formula  symmetry  theory  result
NpCoGe (neptunium cobalt germanide)  P-1  DFT-r2SCAN  plasma frequency 2.62 eV; rms Fermi velocity 2.54 ×10⁵ m/s; resistivity times mean free path 20.4 ×10⁻¹⁶ Ω m²; lowest plasma frequency 1.93 eV; highest plasma frequency 2.94 eV; resistivity times mean free path along best axis 16.1 ×10⁻¹⁶ Ω m²
C18H12Br2MnN6  P-1  r²SCAN+rVV10  mean field temperature 6.2 K; Curie Weiss temperature -6.4 K; magnon bandwidth 0.24 meV; fastest magnon speed 0.18 km/s